PBEsol predicts that Al1 B1 Ga1 N6 Sc3 (space group Cm, monoclinic) (remark: doubtful: the cell and its end members may not have kept one structure) has an energy of mixing from Sc3Ga2AlN6 and Sc3B2AlN6 in the Cm structure of 15.01 meV/atom.